Computed values

compound	system	functional	remark	result
isolated neutral Tc–Pt diatomic system	pair energy minus the sum of the isolated-atom energies, lowest state found	scalar-relativistic ωB97M-V	not checked against measurements; lacks spin-orbit coupling, which matters here	interatomic potential at 1.8 Å 2.230 eV; interatomic potential at 2 Å -1.658 eV; interatomic potential at 2.2 Å -2.863 eV
an isolated pair of neutral He and Sn atoms	lowest electronic state found, relative to the separate atoms	scalar-relativistic MP2	not checked against measurements	interatomic potential at 2.4 Å 0.095 eV; interatomic potential at 2.6 Å 0.033 eV
isolated neutral Tc–Ru diatomic system	pair energy minus the sum of the isolated-atom energies, lowest state found	scalar-relativistic LDA	not checked against measurements	interatomic potential at 1.3 Å 31.55 eV; interatomic potential at 1.4 Å 14.98 eV; interatomic potential at 1.5 Å 5.033 eV; interatomic potential at 1.6 Å -0.718 eV; interatomic potential at 1.8 Å -5.372 eV; interatomic potential at 2 Å -5.836 eV
isolated neutral C–Ni diatomic system	pair energy minus the sum of the isolated-atom energies, lowest state found	scalar-relativistic MP2	not checked against measurements	interatomic potential at 0.1 Å 11827.8 eV; interatomic potential at 0.125 Å 8222.3 eV; interatomic potential at 0.15 Å 5966.3 eV; interatomic potential at 0.2 Å 3390.2 eV; interatomic potential at 0.25 Å 2081.3 eV; interatomic potential at 0.3 Å 1365.5 eV
an isolated pair of neutral B and Ta atoms	lowest electronic state found, relative to the separate atoms	scalar-relativistic PBE0	not checked against measurements; lacks spin-orbit coupling, which matters here	interatomic potential at 0.7 Å 185.8 eV; interatomic potential at 0.8 Å 109.4 eV; interatomic potential at 0.9 Å 64.71 eV; interatomic potential at 1 Å 38.66 eV; interatomic potential at 1.1 Å 22.93 eV; interatomic potential at 1.2 Å 13.21 eV
isolated neutral He–Cs diatomic system	pair energy minus the sum of the isolated-atom energies, lowest state found	scalar-relativistic MP2	not checked against measurements	interatomic potential at 0.9 Å 48.01 eV; interatomic potential at 1 Å 33.52 eV; interatomic potential at 1.1 Å 24.10 eV; interatomic potential at 1.2 Å 17.64 eV; interatomic potential at 1.3 Å 13.02 eV; interatomic potential at 1.4 Å 9.601 eV
isolated neutral Zn–Ag diatomic system	pair energy minus the sum of the isolated-atom energies, lowest state found	scalar-relativistic CCSD(T)	not checked against measurements	interatomic potential at 0.9 Å 246.0 eV; interatomic potential at 1 Å 157.7 eV; interatomic potential at 1.1 Å 101.5 eV; interatomic potential at 1.2 Å 64.10 eV; interatomic potential at 1.3 Å 40.37 eV; interatomic potential at 1.4 Å 25.44 eV
isolated neutral Te–Lu diatomic system	pair energy minus the sum of the isolated-atom energies, lowest state found	scalar-relativistic CCSD(T)	not checked against measurements	interatomic potential at 0.6 Å 2141.1 eV; interatomic potential at 0.7 Å 1223.4 eV; interatomic potential at 0.8 Å 720.3 eV; interatomic potential at 0.9 Å 442.6 eV; interatomic potential at 1 Å 283.7 eV; interatomic potential at 1.1 Å 186.2 eV
an isolated pair of neutral Si and Ca atoms	lowest electronic state found, relative to the separate atoms	scalar-relativistic ωB97M-V	not checked against measurements	interatomic potential at 1 Å 80.91 eV; interatomic potential at 1.1 Å 52.27 eV; interatomic potential at 1.2 Å 33.95 eV; interatomic potential at 1.3 Å 22.34 eV; interatomic potential at 1.4 Å 14.96 eV; interatomic potential at 1.5 Å 10.20 eV
isolated neutral H–Au diatomic system	pair energy minus the sum of the isolated-atom energies, lowest state found	scalar-relativistic CCSD(T)	not checked against measurements	interatomic potential at 0.3 Å 524.0 eV; interatomic potential at 0.35 Å 360.6 eV; interatomic potential at 0.4 Å 254.5 eV; interatomic potential at 0.45 Å 182.3 eV; interatomic potential at 0.5 Å 132.0 eV; interatomic potential at 0.6 Å 70.87 eV
isolated neutral C–Mo diatomic system	pair energy minus the sum of the isolated-atom energies, lowest state found	scalar-relativistic LDA	not checked against measurements	interatomic potential at 0.125 Å 11563.5 eV; interatomic potential at 0.15 Å 8351.9 eV; interatomic potential at 0.2 Å 4897.2 eV; interatomic potential at 0.25 Å 3153.3 eV; interatomic potential at 0.3 Å 2087.6 eV; interatomic potential at 0.35 Å 1420.8 eV
isolated neutral K–Re diatomic system	pair energy minus the sum of the isolated-atom energies, lowest state found	scalar-relativistic LDA	not checked against measurements	interatomic potential at 0.3 Å 8163.7 eV; interatomic potential at 0.35 Å 5454.2 eV; interatomic potential at 0.4 Å 3753.4 eV; interatomic potential at 0.45 Å 2632.3 eV; interatomic potential at 0.5 Å 1889.3 eV; interatomic potential at 0.6 Å 1042.8 eV
isolated neutral Sn–Cs diatomic system	pair energy minus the sum of the isolated-atom energies, lowest state found	scalar-relativistic CCSD(T)	not checked against measurements	interatomic potential at 0.45 Å 4994.0 eV; interatomic potential at 0.5 Å 3691.0 eV; interatomic potential at 0.6 Å 2071.1 eV; interatomic potential at 0.7 Å 1232.6 eV; interatomic potential at 0.8 Å 785.9 eV; interatomic potential at 0.9 Å 501.7 eV
isolated neutral Ge–I diatomic system	pair energy minus the sum of the isolated-atom energies, lowest state found	scalar-relativistic ωB97M-V	not checked against measurements	interatomic potential at 2.2 Å -2.177 eV
isolated neutral Ga–Se diatomic system	pair energy minus the sum of the isolated-atom energies, lowest state found	scalar-relativistic ωB97M-V	not checked against measurements	interatomic potential at 2 Å -2.727 eV
isolated neutral Li–I diatomic system	pair energy minus the sum of the isolated-atom energies, lowest state found	scalar-relativistic LDA	not checked against measurements	interatomic potential at 0.1 Å 10564.6 eV; interatomic potential at 0.125 Å 7305.5 eV; interatomic potential at 0.15 Å 5342.8 eV; interatomic potential at 0.2 Å 3172.6 eV; interatomic potential at 0.25 Å 2017.0 eV; interatomic potential at 0.3 Å 1337.9 eV